Calculated properties

We ran transition-state theory on PBEsol with r2SCAN+rVV10's prefactor on a single Ru adatom on Ta(110) with W in a quarter of its top layer (remark: not checked against measurements; the added element's arrangement is assumed) and found that its k$_{hop}$ per path along the easiest direction (T = 25 °C) is 7.4e-06 s⁻¹, its k$_{hop}$ per path along the easiest direction (T = 100 °C) is 0.023 s⁻¹, its k$_{hop}$ per path along the easiest direction (T = 250 °C) is 230 s⁻¹ and its k$_{hop}$ per path along the easiest direction (T = 400 °C) is 37000 s⁻¹.